DFT results

According to DFT-PBEsol, Ti4NbBi4 in I4/m has a shear modulus of elasticity of 32 GPa and an E of 84 GPa.

At the DFT-r2SCAN level, trigonal AlFe8Ta2Ti in P3m1 shows an E_form of -0.14 eV per atom.

According to DFT-r2SCAN, the (001) face of monoclinic CaPd3Si2 in C2/m has a surface energy per unit area of 1.37 J m-2.

At the DFT-r2SCAN level, the (001) surface of wollastonite (CaSiO3) in P-1 shows a surface energy per unit area of 0.78 J m-2.

At the DFT-HSE06 level, monoclinic Cu2SiTe3 in Cc shows a calculated electronic band gap of 0.88 eV.

According to DFT-r2SCAN, the (112) face of tetragonal CoGa8Sm2 in P4/mmm (nonmagnetic calculation) has a surface energy per unit area of 1.04 J m-2.

According to PBEsol+DMFT at 600 K, paramagnetic, Sr3CuRhO6 in C2/c (remark: perhaps too narrow) has a DMFT spectral gap in the paramagnetic state of 0.3 eV.

At the r2SCAN+rVV10 level, orthorhombic AsCdP in Pna2_1 shows a density of 4.85 g/cm3, an energy relative to competing phases of 34 meV/atom and an E_coh of 2.77 eV per atom.

At the HSE06+MBD level, orthorhombic silicon ditelluride in Ibam (scheme: MBD, parts: chains) shows a HSE06+MBD chain binding energy of 108 meV/Å.

According to r2SCAN+U, alpha-ferrous sulphate in Cmcm has a calculated electronic band gap of 3.27 eV.

According to DFT-r2SCAN, A-type yttrium(III) oxide has an E_form of -3.82 eV per atom. Experimentally, Y2O3 (C) has a formation enthalpy of -1905.3 kJ/mol (298 K).

According to DFT-PBEsol, tetragonal B2ReTi2 in P4/mbm has a magnetic moment of 0.00 μB per atom.